Simulation summary

S substituting for O (site 4 of 4) in Zn3Ta2O8 (C2/c) (1 in 16) was studied in r²SCAN, where its ΔE$_{sub}$ equals 2.87 eV.

Within TM, a C2 Ta3(0001) slab (R$\bar{3}$c, no. 167) (9.9 Å film) (remark: doubtful: it includes the strain energy of another functional's geometry) is found to have a surface energy of 3.89 J/m².

Within r²SCAN, silver replacing gold (14-fold site) in Au8 Bi1 Cu4 (C2/m, no. 12) (1 in 16) is found to have a ΔE$_{sub}$ of -0.08 eV.

Within GGA-PBEsol, Hf2TiCrN4 (I-4m2) is found to have a c$_{13}$ of 121.5 GPa, a c$_{33}$ of 566.2 GPa, a c$_{44}$ of 127.3 GPa, a highest spin moment of any atom of 2.249 μB, a Poisson's ratio from the Hill-averaged bulk and shear moduli of 0.255 and an aggregate compressional wave velocity V$_P$ of 6.797 km s⁻¹.

Within HISS, an As6 La1 Y5(010) slab (C2/m, no. 12) (12.3 Å film) (remark: doubtful: it includes the strain energy of another functional's geometry) is found to have a surface energy of 1.50 J/m².

In1 N6 Sc4 Y1 (P$\bar{3}$m1, no. 164) was studied in GW (G₀W₀@r2SCAN), where its calculated largest gap near E$_F$ equals 1.141 eV and its calculated HOMO-LUMO gap equals 1.141 eV.

a Br6 Se1 Tl2(101) slab (I4/m, no. 87) (17.7 Å film) was studied in HSE, where its E$_{vac}$ − E$_{CBM}$ equals 4.38 eV.

Within GGA-PBEsol, the (101) surface of HfNb2N (P4/nmm) (9.3 Å film) is found to have a vacuum work function of 3.95 eV.

Within GGA-PBEsol, O6 Os2 Sr1 (P$\bar{3}$1m, no. 162) is found to have a bulk modulus B$_0$ of 100 GPa.

Within r²SCAN, Lu2V3O8 (C2/m) is found to have a ΔE$_f$ of -3.17 eV atom⁻¹.

Within PBEsol+SOC, platinum replacing vanadium in α-Zn$_3$V$_2$O$_8$ (1 in 4) is found to have a total spin magnetic moment of the cell of 0.955 μB, a highest spin moment of any atom of 0.397 μB and a magnitude of the largest atomic orbital magnetic moment of 0.244 μB.

Within DFT-LDA, a sheet of CuGeO3 (remark: doubtful) is found to have a vacuum work function of 6.63 eV.